Computed values

We ran DFT (r2SCAN) on the (100) facet of MgCd₂S₃ (Cmc2₁, #36) and found that its ionization energy is 6.63 eV.

When the (021) facet of Ba₃MoN₄ (Pbca, #61) is calculated with DFT (r2SCAN), the ionization energy is 2.59 eV.

We ran DFT (r2SCAN) on the (100) facet of ZnAl₂Se₂S₂ (C2, #5) and found that its ionization energy is 6.24 eV.

When the (001) facet of NaAg₄F₅ (I4/m, #87) is calculated with r²SCAN+rVV10, the ionization energy is 5.92 eV.

We ran DFT (r2SCAN) on the (100) facet of galena (lead sulfide) and found that its ionization energy is 4.41 eV. As measured, PbS (Fm-3m) has an ionisation energy of 5 eV (photoemission threshold).

When the (001) facet of InAsS (Pnma, #62) is calculated with r²SCAN+rVV10, the ionization energy is 5.51 eV.

When the (010) facet of CuAlTeS (Cc, #9) is calculated with DFT (r2SCAN), the ionization energy is 5.37 eV.

We ran DFT (r2SCAN) on the (0001) facet of Ca₂NF (calcium nitride fluoride) (R-3m, #166) and found that its ionization energy is 3.55 eV.

When the (210) facet of ordered CdTe₀.₂S₀.₈ (I-4, #82) is calculated with r²SCAN+rVV10, the ionization energy is 6.01 eV.

When the (111) facet of Y₃ScO₆ (Ia-3, #206) is calculated with DFT (r2SCAN), the ionization energy is 5.73 eV.

When the (001) facet of beta-K2SO4-type barium orthosilicate is calculated with DFT (r2SCAN), the ionization energy is 3.93 eV.

We ran DFT (r2SCAN) on the (110) facet of Rb₃AuPb₄ (Pmmn, #59) and found that its ionization energy is 2.30 eV.

We ran DFT (r2SCAN) on the (100) facet of magnesium aluminate spinel (Fd-3m, #227) and found that its ionization energy is 6.53 eV.

We ran DFT (r2SCAN) on the (130) facet of post-perovskite CaPtO₃ and found that its ionization energy is 4.27 eV.

When the (101) surface of ZnSiSb2 (I-42d) is calculated with r²SCAN+rVV10, the ionization energy is 4.60 eV.

When the (102) facet of ordered Cd₀.₇₅Zn₀.₂₅Te (I-42m, #121) is calculated with r²SCAN+rVV10, the ionization energy is 5.49 eV.

When the (110) facet of AlTiTaO₆ (P4₂nm, #102) is calculated with DFT (r2SCAN), the ionization energy is 7.84 eV.

We ran DFT (r2SCAN) on the (110) facet of Tl₂HgSiSe₄ (I-42m, #121) and found that its ionization energy is 4.81 eV.

When the (100) surface of Cu4SnS4 (Pnma) is calculated with DFT (r2SCAN), the ionization energy is 4.76 eV.

When the (21-1) facet of Y₂MnCrO₆ (P2₁/c, #14) is calculated with DFT (r2SCAN), the ionization energy is 4.78 eV.

We ran r²SCAN+rVV10 on the (01-15) surface of palmierite-type Ba3Nb2O8 (R-3m) and found that its ionization energy is 6.27 eV.

We ran DFT (r2SCAN) on the (01-12) facet of Sr₃ZnNb₂O₉ (strontium zinc niobate) (P-3m1, #164) and found that its ionization energy is 5.81 eV.

We ran DFT (r2SCAN) on the (101) facet of NaReO₄ (sodium perrhenate) (I4₁/a, #88) and found that its ionization energy is 7.44 eV.

When the (110) facet of chalcopyrite zinc tin arsenide is calculated with DFT (r2SCAN), the ionization energy is 5.07 eV.